Computed values

α′-Ga2S3 (#9) by r2SCAN → formation energy -0.81 eV/atom; vs experimental value: formation enthalpy -516.3 kJ/mol (298 K)
hexagonal O1 Sn1 Sr3 (#194) by r2SCAN → formation energy -1.67 eV/atom
Hf2ZrGe3 (Pnma) by r2SCAN → formation energy -0.75 eV/atom
BiMgTaO6 (P42nm) by r2SCAN+rVV10 → formation energy -2.29 eV/atom
orthorhombic Cu4 S20 Sc10 Tl5 (#63) by r2SCAN+rVV10 → formation energy -1.56 eV/atom
monoclinic Cd2 In2 Se5 (#6) by r2SCAN+rVV10 → formation energy -0.69 eV/atom
tetragonal Ba1 Ga3 Li1 N4 (#84) by r2SCAN+rVV10 → formation energy -0.71 eV/atom
NiTa2O6 (P42/mnm) by HSE06 → formation energy -2.65 eV/atom